Simulation summary

r2SCAN-L predicts that Ta2MoS5Se in Cm, no. 8 (under +4.5% shear between [100] and [010]) has a density of electronic states g(E) within roughly 0.2 eV on either side of the Fermi level of 0.631 states/eV per atom.
r2SCAN+D3(BJ) gives ordered Ge1.5Si1.5C2 in Imm2, no. 44 (under +1.5% shear between [010] and [100]) a density of electronic states g(E) within roughly 0.2 eV on either side of the Fermi level of 0.115 states/eV per atom.
BLYP gives NbIr2 in P6/mmm, no. 191 a density of electronic states g(E) within roughly 0.2 eV on either side of the Fermi level of 1.247 states/eV per atom, a mean magnitude of the group velocity on the Fermi surface of 4.385 10⁵ m/s, a Hill shear modulus of 47.95 GPa, an E_Hill of 135.5 GPa, an elastic stiffness c11 of 383.0 GPa and an elastic stiffness c12 of 322.3 GPa.
MS-PBEl predicts that MnNiSn in F-43m, no. 216 has a density of electronic states g(E) within roughly 0.2 eV on either side of the Fermi level of 0.649 states/eV per atom, a mean magnitude of the group velocity on the Fermi surface of 5.325 10⁵ m/s, a spin polarization near the Fermi level of -18.57 % and a maximum site-projected spin moment of 3.830 Bohr magnetons.
PBEsol gives Mo2HfVN4 in R3m, no. 160 a density of electronic states g(E) within roughly 0.2 eV on either side of the Fermi level of 0.511 states/eV per atom, a spin polarization near the Fermi level of 11.96 % and a maximum site-projected spin moment of 0.545 Bohr magnetons.
HSEsol+SOC predicts that 2H-TaS2 in P63/mmc (+2.4% uniaxial strain along [1-100]) has a density of electronic states g(E) within roughly 0.2 eV on either side of the Fermi level of 0.514 states/eV per atom.
HSE06 gives Re3FePdNi3 in P4mm, no. 99 a density of electronic states g(E) within roughly 0.2 eV on either side of the Fermi level of 0.441 states/eV per atom, a spin polarization near the Fermi level of -12.24 % and a maximum site-projected spin moment of 3.405 Bohr magnetons.
HSE06 gives Pd6AuCu in P4/mmm (+2.4% uniaxial strain along [001]) a density of electronic states g(E) within roughly 0.2 eV on either side of the Fermi level of 0.768 states/eV per atom.
GAM predicts that WRu3 in Imm2, no. 44 has a density of electronic states g(E) within roughly 0.2 eV on either side of the Fermi level of 0.848 states/eV per atom and a mean magnitude of the group velocity on the Fermi surface of 4.400 10⁵ m/s.
LDA (VWN) predicts that Ba2Zr2N5 in P4/mmm, no. 123 has a density of electronic states g(E) within roughly 0.2 eV on either side of the Fermi level of 0.670 states/eV per atom.
PBEsol gives NbCo4Al5 in P4/mmm, no. 123 a density of electronic states g(E) within roughly 0.2 eV on either side of the Fermi level of 0.523 states/eV per atom.
r2SCAN gives TaAu5 in P4/mmm, no. 123 a density of electronic states g(E) within roughly 0.2 eV on either side of the Fermi level of 0.424 states/eV per atom.
HSE06 gives TiMoIr4Ag2 in P-4m2, no. 115 a density of electronic states g(E) within roughly 0.2 eV on either side of the Fermi level of 0.390 states/eV per atom.
HSE06 predicts that L10 TiIr has a density of electronic states g(E) within roughly 0.2 eV on either side of the Fermi level of 0.581 states/eV per atom and a mean magnitude of the group velocity on the Fermi surface of 5.794 10⁵ m/s.
PBEsol gives BaZnPb2 in I4/mmm, no. 139 a density of electronic states g(E) within roughly 0.2 eV on either side of the Fermi level of 0.474 states/eV per atom.
HSE06 predicts that RuCo2GeSi2 in Amm2, no. 38 has a density of electronic states g(E) within roughly 0.2 eV on either side of the Fermi level of 0.194 states/eV per atom, a spin polarization near the Fermi level of 21.50 % and a maximum site-projected spin moment of 1.234 Bohr magnetons.
r2SCAN gives Y4AgZn in P4/mmm a density of electronic states g(E) within roughly 0.2 eV on either side of the Fermi level of 1.264 states/eV per atom.
HSE06 gives CdTa2Mo in P4/mmm, no. 123 (remark: doubtful) a density of electronic states g(E) within roughly 0.2 eV on either side of the Fermi level of 0.226 states/eV per atom and a mean magnitude of the group velocity on the Fermi surface of 3.852 10⁵ m/s.
r2SCAN predicts that Hf4ZrC4 in I4/m, no. 87 has a density of electronic states g(E) within roughly 0.2 eV on either side of the Fermi level of 0.238 states/eV per atom.
PBEsol predicts that CdO in Fm-3m, no. 225 (under uniaxial strain of -3% in the [001] direction) has a density of electronic states g(E) within roughly 0.2 eV on either side of the Fermi level of 0.156 states/eV per atom, a mean magnitude of the group velocity on the Fermi surface of 2.390 10⁵ m/s, an E_strain of 5.492 meV atom⁻¹ and a uniaxial normal stress (compression negative) of -4.707 GPa.
r2SCAN predicts that Pt2NiAuAl6 in P3m1, no. 156 has a density of electronic states g(E) within roughly 0.2 eV on either side of the Fermi level of 0.183 states/eV per atom.
MS-B86bl predicts that IrCo2AgAl4 in R-3m, no. 166 has a density of electronic states g(E) within roughly 0.2 eV on either side of the Fermi level of 0.698 states/eV per atom.
SOGGA gives BaLaPt in P4/nmm (on the lattice of BaCaPt) (remark: doubtful) a density of electronic states g(E) within roughly 0.2 eV on either side of the Fermi level of 1.070 states/eV per atom.
r2SCAN predicts that Au2In2Sb in P-3m1, no. 164 (+2% equibiaxial strain in (0001)) has a density of electronic states g(E) within roughly 0.2 eV on either side of the Fermi level of 0.394 states/eV per atom.
HSE06 gives NbWMoS6 in Cm, no. 8 (at the lattice parameters of NbWMoSe6) a density of electronic states g(E) within roughly 0.2 eV on either side of the Fermi level of 0.174 states/eV per atom.
LDA gives PbCdSnTe3 in P3m1 (+2.4% biaxial strain in the (0001) plane) a density of electronic states g(E) within roughly 0.2 eV on either side of the Fermi level of 0.060 states/eV per atom.
BLYP gives WCu in Pmma (on the lattice of WIr) a density of electronic states g(E) within roughly 0.2 eV on either side of the Fermi level of 0.707 states/eV per atom and a mean magnitude of the group velocity on the Fermi surface of 4.282 10⁵ m/s.
PBEsol gives ZnAuSb in P6_3mc, no. 186 (-3% equibiaxial strain in (0001)) a density of electronic states g(E) within roughly 0.2 eV on either side of the Fermi level of 0.431 states/eV per atom and a mean in-plane stress (negative in compression) of -2.508 GPa.
PBEsol predicts that Ir3Al in I4/mcm (at 10 GPa) has a density of electronic states g(E) within roughly 0.2 eV on either side of the Fermi level of 0.744 states/eV per atom.
r2SCAN gives HfCuGa in P-62m, no. 189 a density of electronic states g(E) within roughly 0.2 eV on either side of the Fermi level of 0.256 states/eV per atom, a Hill shear modulus of 85.21 GPa, an E_Hill of 213.8 GPa, an elastic stiffness c11 of 251.4 GPa, an elastic stiffness c12 of 81.86 GPa and an elastic stiffness c13 of 106.5 GPa.
r2SCAN predicts that Sr2CuO3 in Immm, no. 71 (+1.5% equibiaxial strain in (100)) has a density of electronic states g(E) within roughly 0.2 eV on either side of the Fermi level of 0.119 states/eV per atom, an E_strain of 5.010 meV atom⁻¹ and a mean in-plane stress (negative in compression) of 3.826 GPa.
LDA gives Nb2Co3Mo in R-3m, no. 166 a density of electronic states g(E) within roughly 0.2 eV on either side of the Fermi level of 1.201 states/eV per atom.